Calculated properties

- an interstitial N2 molecule in amorphous InGaZnO4 (cooled at 3 K/ps), at a site beside a void where it rests at charge 0 as an N2 molecule, with N bonded to no metal, and N bonded to no metal, Fermi level at the conduction band minimum, against N2 gas: HSE06 (remark: a learned potential made the glass; not checked against measurements; without dispersion; one site in one model; includes a lasting rearrangement of the glass) defect formation energy, q = 0 0.93 eV
- CCHCHCCHCO adsorbed on Rh(211): RPBE//rev-vdW-DF2 (remark: the same calculation in rev-vdW-DF2 missed its lab check) ΔE_form with CH₄, H₂O and H₂ gases as the energy reference 8.44 eV
- BN(CH₃)₂ on the (111) surface of molybdenum: r²SCAN+rVV10//rev-vdW-DF2 (remark: the same calculation in rev-vdW-DF2 missed its lab check) formation energy with BH₃(g), NH₃(g), CH₄(g) and H₂(g) as reference species -0.86 eV
- COOH adsorbed on Ru(0001) precovered with 1.3 PhEt per nm², 1.59 nm² cell, PhEt: ethylbenzene: RPBE//rev-vdW-DF2 (remark: the same calculation in rev-vdW-DF2 missed its lab check on clean surfaces) ΔE_form with H₂O, CH₄ and H₂ gases as the energy reference 1.74 eV
- Cp adsorbed on Ir(111) precovered with 5.8 O per nm², 1.03 nm² cell: optB88-vdW//rev-vdW-DF2 (remark: the same calculation in rev-vdW-DF2 missed its lab check on clean surfaces) ΔE_form (ref. CH₄(g) and H₂(g)) 4.09 eV, E_ads − E_ads(clean surface), positive if weaker 0.29 eV